Calculated properties

According to r2SCAN+U+rVV10, monoclinic TiUCl6 [C2/m] has an exfoliation energy of 13.1 meV/Å², an exfoliation energy of 64 meV/atom, a layer ionisation energy of 5.69 eV and a layer electron affinity of 5.21 eV.
According to r2SCAN+U+rVV10, orthorhombic Mo2TlO2Cl7 [Pmmn] has an exfoliation energy of 15.0 meV/Å², an exfoliation energy of 41 meV/atom and a layer ionisation energy of 7.36 eV.
According to r2SCAN+rVV10, tetragonal SnCaSe2F [P4/nmm] has an exfoliation energy of 23.5 meV/Å², an exfoliation energy of 35 meV/atom, a layer states at Fermi level of 0.11 per eV per atom, a layer work function of 5.13 eV and a layer thickness between outermost nuclei of 11.82 Å.
At the r2SCAN+rVV10 level, monoclinic NiSbSe4 [P2/m] shows an exfoliation energy of 21.2 meV/Å², an exfoliation energy of 82 meV/atom, a layer states at Fermi level of 0.21 per eV per atom, a layer band overlap of 0.05 eV and a layer work function of 5.34 eV.
At the r2SCAN+rVV10 level, trigonal Ta3SeBr7 [P3m1] shows an exfoliation energy of 17.0 meV/Å², an exfoliation energy of 67 meV/atom, a layer step in vacuum level of 0.83 eV, a layer thickness between outermost nuclei of 3.62 Å and a layer strain when freed of 0.0 %.
According to r2SCAN+rVV10, monoclinic HoO2H2Cl [P21/m] (remark: 4f levels left out) has an exfoliation energy of 51.1 meV/Å², an exfoliation energy of 93 meV/atom, a layer ionisation energy of 7.63 eV, a layer electron affinity of 2.60 eV and a layer thickness between outermost nuclei of 5.30 Å.
According to r2SCAN+rVV10, rhombohedral Ti3PtS8 [R-3m] has an exfoliation energy of 19.0 meV/Å², an exfoliation energy of 63 meV/atom, an exfoliation energy from a better stacking of 21.1 meV/Å² and a layer ionisation energy of 6.15 eV.
At the r2SCAN+rVV10 level, rhombohedral Cr3MnSe8 [R-3m] shows an exfoliation energy of 23.3 meV/Å², an exfoliation energy of 82 meV/atom, an exfoliation energy from a better stacking of 27.6 meV/Å², a layer states at Fermi level of 0.49 per eV per atom and a layer work function of 5.97 eV.
At the r2SCAN+rVV10 level, triclinic Li2C2N8·2H2O [P-1] shows an exfoliation energy of 43.2 meV/Å², an exfoliation energy of 58 meV/atom, a layer ionisation energy of 5.94 eV and a layer electron affinity of 1.35 eV.
According to r2SCAN+rVV10, orthorhombic GeAs2 [Pbam] has an exfoliation energy of 21.5 meV/Å², an exfoliation energy of 69 meV/atom, a layer ionisation energy of 5.42 eV and a layer electron affinity of 3.89 eV.
According to r2SCAN+rVV10, rhombohedral InTe [R3m] has an exfoliation energy of 14.6 meV/Å², an exfoliation energy of 59 meV/atom and a layer ionisation energy of 5.70 eV.
At the r2SCAN+rVV10 level, rhombohedral Bi3S4 [R-3m] shows an exfoliation energy of 18.4 meV/Å², an exfoliation energy of 40 meV/atom, a layer states at Fermi level of 0.28 per eV per atom, a layer work function of 4.83 eV and a layer thickness between outermost nuclei of 9.49 Å.
At the r2SCAN+rVV10 level, tetragonal ZnNiBa [P4/nmm] shows an exfoliation energy of 30.4 meV/Å², an exfoliation energy of 99 meV/atom, a layer states at Fermi level of 0.57 per eV per atom, a layer work function of 2.41 eV and a layer net moment of 0.08 μB per formula unit.
At the r2SCAN+rVV10 level, monoclinic C4H5LiO2 [C2/c] shows an exfoliation energy of 10.4 meV/Å², an exfoliation energy of 9 meV/atom, a layer ionisation energy of 5.78 eV and a layer electron affinity of 1.53 eV.
According to r2SCAN+rVV10, C12H14N4O4Zn [C2/c] has an exfoliation energy of 22.8 meV/Å², an exfoliation energy of 41 meV/atom, a layer ionisation energy of 4.92 eV, a layer electron affinity of 1.31 eV and a layer thickness between outermost nuclei of 6.53 Å.
According to r2SCAN+rVV10, C12H10Cd2N16 [P-1] has an exfoliation energy of 19.3 meV/Å², an exfoliation energy of 23 meV/atom, an exfoliation energy without relaxing the layer of 23.6 meV/Å² and a layer ionisation energy of 4.75 eV.
According to r2SCAN+rVV10, tetragonal ordered NpOI0.5Br0.5 [P4mm] has an exfoliation energy of 19.7 meV/Å², an exfoliation energy of 53 meV/atom and a layer step in vacuum level of 0.09 eV.
At the r2SCAN+rVV10 level, monoclinic ordered ZrSe0.5S1.5 [C2/m] shows an exfoliation energy of 15.6 meV/Å², an exfoliation energy of 62 meV/atom, an exfoliation energy from a better stacking of 17.7 meV/Å² and a layer ionisation energy of 6.44 eV.
According to r2SCAN+rVV10, NbVCTe2 [P3m1] has an exfoliation energy of 26.4 meV/Å², an exfoliation energy of 51 meV/atom, a layer states at Fermi level of 0.24 per eV per atom, a layer band overlap of 0.32 eV and a layer step in vacuum level of 0.10 eV.
At the r2SCAN+rVV10 level, monoclinic ordered Ta0.5Nb0.5S2 [Pm] shows an exfoliation energy of 22.0 meV/Å², an exfoliation energy of 71 meV/atom and a layer ionisation energy of 6.25 eV.
According to r2SCAN+rVV10, rhombohedral AlAsO3 [R-3] has an exfoliation energy of 15.6 meV/Å², an exfoliation energy of 31 meV/atom, a layer ionisation energy of 6.15 eV and a layer electron affinity of 0.93 eV.
At the r2SCAN+rVV10 level, UO2Br [Cmcm] shows an exfoliation energy of 14.0 meV/Å², an exfoliation energy of 29 meV/atom and a layer ionisation energy of 6.77 eV.
At the r2SCAN+rVV10 level, In2SeS [P3m1] shows an exfoliation energy of 8.9 meV/Å², an exfoliation energy of 31 meV/atom, an exfoliation energy from a better stacking of 15.7 meV/Å² and a layer step in vacuum level of 0.36 eV.
According to r2SCAN+rVV10, rhombohedral AuAg3Ba8 [R-3m] has an exfoliation energy of 31.0 meV/Å², an exfoliation energy of 205 meV/atom, a layer states at Fermi level of 0.76 per eV per atom, a layer work function of 2.55 eV and a layer thickness between outermost nuclei of 3.49 Å.